Calculated properties

DFT-PBEsol gives O-site As in monoclinic HfO2 (threefold O site, charge +1, As relaxed off the site, like an interstitial beside a vacancy) an interatomic distance between As and the closest of the oxygen atoms neighboring it or its unrelaxed position of 2.03 Å, a stretching constant k(As–O) for the nearest O among atoms neighboring As or its starting site of 4.7 eV/Å², an interatomic distance from As to its 2nd nearest O among the neighbours of As and of its original site of 2.43 Å, an As–O stretching force constant for the 2nd nearest O atom among the neighbors of As and of its initial site of 0.5 eV/Å², an interatomic distance between As and the closest of the hafnium atoms neighboring it or its unrelaxed position of 2.49 Å and a stretching constant k(As–Hf) for the nearest Hf among atoms neighboring As or its starting site of 11.8 eV/Å².